DFT results

Calculations on TiTa2 (I4/mmm) (on the lattice of TiV2) with AM05 yield an electronic density of states near the Fermi level (within about 0.2 eV) of 1.480 states/eV per atom and a mean magnitude of the group velocity on the Fermi surface of 4.293 10⁵ m/s.
With r²SCAN0, we obtain for ordered Ba0.25Sr0.75S (P4/mmm) (at 2 GPa) a volume per atom of 27.9 Å³/atom.
Calculations on Cd3In3P3Se2S (Cm) with PBEsol yield a highest Γ-point phonon frequency of the simulation cell of 338.8 cm-1 and a ΔH_mix relative to CdInPS (R3m) and CdInPSe (R3m) of -0.150 meV per atom.
With r²SCAN, we obtain for Mg2ZnO3 (Immm) a calculated bandgap energy of 3.62 eV.
With HSE06+BSE, we obtain for Be6S5O (P31m) (+1.6% biaxial strain in the (0001) plane, other dimensions held) a RI at 589 nm (incl. excitons) of 2.417.
Calculations on Fe2CoPd (Cmmm) with PBEsol yield an isotropic Poisson ratio (VRH) of 0.323, a longitudinal acoustic velocity (polycrystalline average) of 5.747 km/s, a S-wave velocity of the polycrystalline material of 2.936 km/s and a Debye temperature from elastic constants of 426.7 K.
Calculations on ordered PtSn0.25Si0.75S (P1) with LDA (remark: doubtful: it includes the strain energy of another functional's geometry) yield a formation energy per atom of -0.79 eV atom⁻¹.
With vdW-DF-cx, we obtain for InB4Sb5 (Imm2) an electronic density of states near the Fermi level (within about 0.2 eV) of 0.094 states/eV per atom.